{"formula": "tetragonal Co4Cu3 intermetallic", "sg": "I4/mmm", "xc": "DFT (PBEsol)", "mean density of states in a window of roughly ±0.2 eV centred on EF [states/eV per atom]": 0.943, "spin polarization P close to the Fermi level [%]": -62.27, "highest spin moment of any atom [μB]": 1.476}